Simulation summary

crystal	symmetry	system	functional	remark	result
monoclinic Ir3Al4	#12	-	DFT (r2SCAN)	-	average DOS within approximately ±0.2 eV of the Fermi level 0.405 states/eV per atom
FeB-type TiSi	-	under uniaxial strain of -3.6% in the [010] direction	DFT-PBE	-	average DOS within approximately ±0.2 eV of the Fermi level 0.357 states/eV per atom; ΔE vs. the undeformed cell 13.17 meV atom⁻¹; axial stress under uniaxial loading (tensile positive) -7.471 GPa
hexagonal DyFePd4	#187	-	DFT-PBEsol	-	average DOS within approximately ±0.2 eV of the Fermi level 1.676 states/eV per atom; spin polarization near E_F -71.65 %; largest atomic spin magnetic moment 4.578 μ_B
monoclinic Ru2MoGe2Si4	#8	-	LDA (VWN)	-	average DOS within approximately ±0.2 eV of the Fermi level 0.366 states/eV per atom
monoclinic Ta3NbCN3	#8	-	DFT (r2SCAN)	-	average DOS within approximately ±0.2 eV of the Fermi level 0.270 states/eV per atom
hcp Hf	P63/mmc	-1% uniaxial strain along [11-20]	DFT-PBEsol	-	average DOS within approximately ±0.2 eV of the Fermi level 0.805 states/eV per atom; average electron speed at the Fermi level 3.915 10⁵ m/s
orthorhombic Pt4Pd2GeSi2	#71	under uniaxial strain of +3% in the [010] direction	DFT-PBEsol	-	average DOS within approximately ±0.2 eV of the Fermi level 0.322 states/eV per atom; ΔE vs. the undeformed cell 5.549 meV atom⁻¹; axial stress under uniaxial loading (tensile positive) 3.762 GPa
Sr2RuHfO6	P4/mmm	at 8 GPa	LAK	doubtful	average DOS within approximately ±0.2 eV of the Fermi level 0.184 states/eV per atom; spin polarization near E_F -90.35 %; largest atomic spin magnetic moment 1.470 μ_B
rhombohedral B2NSb	#160	-	DFT-PBEsol	-	average DOS within approximately ±0.2 eV of the Fermi level 0.202 states/eV per atom; average electron speed at the Fermi level 4.734 10⁵ m/s
vacancy-ordered double perovskite Cs2WCl6	#225	-	PW91	-	average DOS within approximately ±0.2 eV of the Fermi level 1.330 states/eV per atom
trigonal GaBAsSb	#156	-	DFT-PBE	-	average DOS within approximately ±0.2 eV of the Fermi level 0.444 states/eV per atom; average electron speed at the Fermi level 7.780 10⁵ m/s
hexagonal HfV	#187	-	DFT-PBEsol	-	average DOS within approximately ±0.2 eV of the Fermi level 1.422 states/eV per atom; average electron speed at the Fermi level 2.406 10⁵ m/s; spin polarization near E_F 45.43 %; largest atomic spin magnetic moment 0.916 μ_B
orthorhombic HfNiGeSi	#31	-	WC	-	average DOS within approximately ±0.2 eV of the Fermi level 0.317 states/eV per atom
orthorhombic ordered Hf0.5Ti0.5Si	#26	under uniaxial strain of -1.2% in the [100] direction	DFT (r2SCAN)	-	average DOS within approximately ±0.2 eV of the Fermi level 0.255 states/eV per atom
monoclinic RuPdNi2Si4	#6	under uniaxial strain of +0.75% in the [010] direction	DFT-PBE	-	average DOS within approximately ±0.2 eV of the Fermi level 0.258 states/eV per atom
hexagonal BaSi2	#191	at a pressure of 0.5 GPa	DFT-PBE	-	average DOS within approximately ±0.2 eV of the Fermi level 0.621 states/eV per atom
orthorhombic Hf3TiVN5	#44	under uniaxial strain of -1% in the [010] direction	DFT-PBEsol	doubtful	average DOS within approximately ±0.2 eV of the Fermi level 0.536 states/eV per atom
LaTe3	-	two-dimensional (2D) nanosheet	DFT (r2SCAN)	-	average DOS within approximately ±0.2 eV of the Fermi level 0.562 states/eV per atom
trigonal Co2NiSn6	#164	-	DFT-PBE	-	average DOS within approximately ±0.2 eV of the Fermi level 0.427 states/eV per atom
cubic VN	#216	-	DFT-PBEsol	-	average DOS within approximately ±0.2 eV of the Fermi level 0.949 states/eV per atom; average electron speed at the Fermi level 2.537 10⁵ m/s
trigonal NbBiI	#156	-	PBE+D3(BJ)	-	average DOS within approximately ±0.2 eV of the Fermi level 1.054 states/eV per atom; average electron speed at the Fermi level 2.797 10⁵ m/s
trigonal Ge2SbGaTe5	#156	(0001)-plane biaxial strain: -0.75%	rev-vdW-DF2	-	average DOS within approximately ±0.2 eV of the Fermi level 0.318 states/eV per atom
trigonal TiHfNbN3	#156	-	SCAN	-	average DOS within approximately ±0.2 eV of the Fermi level 0.376 states/eV per atom
NiAs-type TiS	-	under uniaxial strain of +1.5% in the [11-20] direction	vdW-DF-C09	-	average DOS within approximately ±0.2 eV of the Fermi level 0.558 states/eV per atom; ΔE vs. the undeformed cell 1.545 meV atom⁻¹; axial stress under uniaxial loading (tensile positive) 2.317 GPa
tetragonal Ba2ZrMnO6	#123	-	DFT-PBEsol	doubtful	average DOS within approximately ±0.2 eV of the Fermi level 0.268 states/eV per atom; spin polarization near E_F 85.59 %
hexagonal HfCrN2	#187	-	DFT-PBE	doubtful	average DOS within approximately ±0.2 eV of the Fermi level 0.469 states/eV per atom
hexagonal TiWCP	#187	under uniaxial strain of +1% in the [0001] direction	DFT-PBE	-	average DOS within approximately ±0.2 eV of the Fermi level 0.411 states/eV per atom; ΔE vs. the undeformed cell 0.927 meV atom⁻¹; axial stress under uniaxial loading (tensile positive) 2.443 GPa
monoclinic PtNi3GeSi3	#6	-	WC	-	average DOS within approximately ±0.2 eV of the Fermi level 0.286 states/eV per atom
trigonal ordered Mo0.5W0.5N	#164	under uniaxial strain of -2.4% in the [0001] direction	PW91	-	average DOS within approximately ±0.2 eV of the Fermi level 0.431 states/eV per atom; average electron speed at the Fermi level 7.265 10⁵ m/s
tetragonal La2NiLiSb4	#115	-	DFT-PBE	-	average DOS within approximately ±0.2 eV of the Fermi level 0.418 states/eV per atom
tetragonal BaNi2As2	#139	at a pressure of 20 GPa	optB88-vdW	-	average DOS within approximately ±0.2 eV of the Fermi level 0.530 states/eV per atom
rhombohedral Zr4WC5	#166	-	DFT-PBE	-	average DOS within approximately ±0.2 eV of the Fermi level 0.240 states/eV per atom